Computed values

According to r2SCAN+rVV10, P63/mmc Lu(10-11) on C2/m GaTe(20-1) has a shortest interatomic distance across the interface of 2.84 Å and an interfacial dipole of -1.00 eV.

According to r2SCAN+rVV10, 413 MAX phase AlTi4N3(0001) deposited on orthorhombic Ge2ON2(100) has a shortest interatomic distance across the interface of 1.95 Å and an interfacial dipole of -2.55 eV.

According to r2SCAN+rVV10, P6/mmm LaZn5(10-10) on F-43m AlAs(110) has a shortest interatomic distance across the interface of 2.71 Å and an interfacial dipole of -1.21 eV.

At the r2SCAN+rVV10 level, hexagonal Cd(0001) deposited on hexagonal Ba4Ta2O9(0001) shows a shortest interatomic distance across the interface of 2.26 Å and an interfacial dipole of 3.09 eV.

According to r2SCAN+rVV10, orthorhombic Cr3C2(001) deposited on orthorhombic Ba3P4(010) has a shortest interatomic distance across the interface of 2.27 Å and an interfacial dipole of 2.37 eV.

At the r2SCAN+rVV10 level, α-Pt2Si(100) deposited on monoclinic BiScO3(010) shows a shortest interatomic distance across the interface of 1.68 Å.

According to r2SCAN+rVV10, orthorhombic Co2Si(100) deposited on tetragonal NiSi3P4(100) has a shortest interatomic distance across the interface of 2.09 Å and an interfacial dipole of -0.93 eV.

According to r2SCAN+rVV10, hexagonal Cd(10-10) deposited on tetragonal Cu2CdGeSe4(001) has a shortest interatomic distance across the interface of 2.65 Å and an interfacial dipole of -0.27 eV.

According to r2SCAN+rVV10, Fm-3m DyH2(111) on P-3m1 SrZn2P2(0001) has a shortest interatomic distance across the interface of 1.85 Å and an interfacial dipole of -0.67 eV.

According to r2SCAN+rVV10, Pbcn W2C(101) on P-3m1 CaZn2As2(0001) has a shortest interatomic distance across the interface of 2.20 Å and an interfacial dipole of 0.07 eV.

According to r2SCAN+rVV10, P63/mmc NiAs(10-10) on F-43m ZnSe(110) has a shortest interatomic distance across the interface of 2.54 Å and an interfacial dipole of -0.01 eV.

According to r2SCAN+rVV10, P4/mbm Nb3Si2(100) on Cmcm InI(010) has a shortest interatomic distance across the interface of 2.70 Å and an interfacial dipole of 0.14 eV.

At the r2SCAN+rVV10 level, rhombohedral AgInO2(01-12) deposited on cubic C(111) shows a shortest interatomic distance across the interface of 1.41 Å.

At the r2SCAN+rVV10 level, tetragonal Zr9S2(001) deposited on tetragonal CdZnTe2(001) [zincblende (100)] shows a shortest interatomic distance across the interface of 2.67 Å and an interfacial dipole of -0.69 eV.

According to r2SCAN+rVV10, cubic LaSe(100) deposited on orthorhombic Sc2S3(001) has a shortest interatomic distance across the interface of 2.76 Å and an interfacial dipole of -2.03 eV.

According to r2SCAN+rVV10, P4/nmm HfSiS(001) on F-43m ZnS(100) has a shortest interatomic distance across the interface of 2.73 Å and an interfacial dipole of -0.76 eV.